When H at an interstitial site in ScInO3 in R-3 is calculated with the study of a defect in DD-RSH-CAM (with r2SCAN's lattice and size correction), the EC − ED of interstitial hydrogen (DD-RSH-CAM) is 0.90 eV, the DD-RSH-CAM acceptor ionisation energy of the defect, measured from the valence band edge is 5.06 eV, the depth of the deepest CTL from the closest band edge (DD-RSH-CAM functional) is 0.90 eV and the H⁺ interstitial formation energy for EF at the top of the valence band (DD-RSH-CAM, chemical potential set by H2 gas) is -2.91 eV.

When H at an interstitial site in LiMg3InO5 in Cmcm is calculated with the study of a defect in DD-RSH-CAM (with r2SCAN+rVV10's lattice and size correction), the EC − ED of interstitial hydrogen (DD-RSH-CAM) is 0.22 eV, the DD-RSH-CAM acceptor ionisation energy of the defect, measured from the valence band edge is 5.75 eV, the depth of the deepest CTL from the closest band edge (DD-RSH-CAM functional) is 0.22 eV and the H⁺ interstitial formation energy for EF at the top of the valence band (DD-RSH-CAM, chemical potential set by H2 gas) is -2.84 eV.

When interstitial H in AsO2 in Pnma is calculated with the study of a defect in DD-RSH-CAM (with r2SCAN+rVV10's lattice and size correction), the EC − ED of interstitial hydrogen (DD-RSH-CAM) is 3.45 eV, the DD-RSH-CAM acceptor ionisation energy of the defect, measured from the valence band edge is 4.09 eV, the depth of the deepest CTL from the closest band edge (DD-RSH-CAM functional) is 3.45 eV and the H⁺ interstitial formation energy for EF at the top of the valence band (DD-RSH-CAM, chemical potential set by H2 gas) is -3.02 eV.

We ran the study of a defect in DD-RSH-CAM (with r2SCAN's lattice and size correction) on interstitial H in Li3GaN2 in Ia-3 and found that its EC − ED of interstitial hydrogen (DD-RSH-CAM) is 1.42 eV, its DD-RSH-CAM acceptor ionisation energy of the defect, measured from the valence band edge is 3.09 eV, its depth of the deepest CTL from the closest band edge (DD-RSH-CAM functional) is 1.42 eV and its H⁺ interstitial formation energy for EF at the top of the valence band (DD-RSH-CAM, chemical potential set by H2 gas) is -1.06 eV.

When H at an interstitial site in NaLiCdGeO4 in Pc is calculated with the study of a defect in DD-RSH-CAM (with r2SCAN's lattice and size correction), the EC − ED of interstitial hydrogen (DD-RSH-CAM) is 0.49 eV, the DD-RSH-CAM acceptor ionisation energy of the defect, measured from the valence band edge is 5.57 eV, the depth of the deepest CTL from the closest band edge (DD-RSH-CAM functional) is 0.49 eV and the H⁺ interstitial formation energy for EF at the top of the valence band (DD-RSH-CAM, chemical potential set by H2 gas) is -3.74 eV.

We ran the study of a defect in DD-RSH-CAM (with r2SCAN's lattice and size correction) on H at an interstitial site in calcite-type InBO3 and found that its EC − ED of interstitial hydrogen (DD-RSH-CAM) is 0.91 eV, its DD-RSH-CAM acceptor ionisation energy of the defect, measured from the valence band edge is 5.42 eV, its depth of the deepest CTL from the closest band edge (DD-RSH-CAM functional) is 0.91 eV and its H⁺ interstitial formation energy for EF at the top of the valence band (DD-RSH-CAM, chemical potential set by H2 gas) is -3.04 eV.

When H at an interstitial site in AlAsO4 in P2/c is calculated with the study of a defect in DD-RSH-CAM (with r2SCAN+rVV10's lattice and size correction), the EC − ED of interstitial hydrogen (DD-RSH-CAM) is 1.29 eV, the DD-RSH-CAM acceptor ionisation energy of the defect, measured from the valence band edge is 5.29 eV, the depth of the deepest CTL from the closest band edge (DD-RSH-CAM functional) is 1.29 eV and the H⁺ interstitial formation energy for EF at the top of the valence band (DD-RSH-CAM, chemical potential set by H2 gas) is -3.31 eV.

When H at an interstitial site in LiTiO2F in C2/m is calculated with the study of a defect in DD-RSH-CAM (on r2SCAN+rVV10's structures), the EC − ED of interstitial hydrogen (DD-RSH-CAM) is 2.20 eV, the DD-RSH-CAM acceptor ionisation energy of the defect, measured from the valence band edge is 6.83 eV and the depth of the deepest CTL from the closest band edge (DD-RSH-CAM functional) is 2.20 eV.